Computed values

[r2SCAN] UCoAs2 (P4/nmm), (101) surface, ending in As over CoAs: work function = 4.59 eV
[r2SCAN] monoclinic Ag3CrF7(110) (No. 8), AgF termination above F, Ag and F: work function = 7.48 eV